At the transition-state theory on r²SCAN+rVV10 level, the reaction O-Co(C5H5)* + N2H4 → O-Co(NHNH2)* + CpH (co-reactant's ligand exchange; following O-H* + CoCp2 → O-Co(C5H5)* + CpH; the grafted Co is bonded to one O and one OH of the surface) on hydroxylated α-cristobalite SiO₂(101) with 4.9 single silanols per nm² (in-plane supercell area 1.63 nm²) (remark: this method missed its lab check on barriers; a lower path may exist; a spin crossing wasn't calculated; its electronic state is in doubt; the products lie above the transition state; the reference surface isn't in its lowest form) shows a log10 of the rate of crossing the barrier in s⁻¹ (from the gas at 1 Torr, per free site, 400 °C) of 1.5.
According to transition-state theory on HSE06-D3(BJ)//r²SCAN+rVV10 with a ωB97M-V cluster correction, the etch step (*Ge)2GeI2 + HI(g) → (*Ge)GeI3 + *GeH (HI breaking the Ge-Ge back bond; once the site has reacted with 1 HI) on Ge(100)-(2×1), with one H on each dimer atom (1.28 nm² cell) (remark: r2SCAN+rVV10 missed its lab check on barriers; a lower path may exist) has a log10 of the rate of crossing the barrier in s⁻¹ (from the gas at 1 Torr, per free site, 25 °C) of -16.5, a log10 of the rate of crossing the barrier in s⁻¹ (from the gas at 1 Torr, per free site, 250 °C) of -8.1, a log10 of the rate of crossing the barrier in s⁻¹ (from the gas at 1 Torr, per free site, 600 °C) of -3.6, a log10 of the rate constant of crossing the barrier in s⁻¹ (from the adsorbed state, 25 °C) of -11.8, a log10 of the rate constant of crossing the barrier in s⁻¹ (from the adsorbed state, 250 °C) of -1.5 and a log10 of the rate constant of crossing the barrier in s⁻¹ (from the adsorbed state, 600 °C) of 4.0.